Simulation summary

* rearranged form of amorphous SiO2 with F, one impact of a neutral 15 eV Ar atom, incident along the normal, aimed at a point 0.1 Å from the middle of the widest gap between the top atoms, on a line that passes 1.84 Å from F 0.5 Å below the top and 1.56 Å from O 1.2 Å below the top, slab at 0 K, depths below the host's highest atom, negative above it: r2SCAN molecular dynamics (remark: one trajectory, not a mean; a learned potential made the glass) distance of the incident particle from the nearest target atom 522.5 fs into the simulation 3.33 Å